DFT results

Si-for-Al substitution at the (101)[010] symmetric tilt grain boundary in the θ phase CuAl₂ (one solute per 0.92 nm² of GB, occupying the most loosely packed Al site) was studied in r2SCAN meta-GGA (remark: not checked against measurements; a lower structure of the clean boundary exists), where its segregation energy from substitutional solution in the CuAl₂ bulk (negative when the solute is bound) equals 0.22 eV.